We ran a mean-field microkinetic model on optB88-vdW//rev-vdW-DF2 (worse than guessing on published processes) on thermal ALD of Ir on Ir(111) from Ir(C2H4)2(acac), then CH3CH2I, then H2 (doses: 10 Pa for 2 s then 100 Pa for 10 s then 100 Pa for 10 s, with 5 s purges, acac: acetylacetonate) (remark: this model missed its lab check; the model has no sink for the precursor's carbon, so any that stays limits growth; self-limited growth, with solid C favoured) and found that its net Ir growth per cycle (200 °C) is 1.7 atoms/nm² and its net Ir growth per cycle (300 °C) is 2.2 atoms/nm².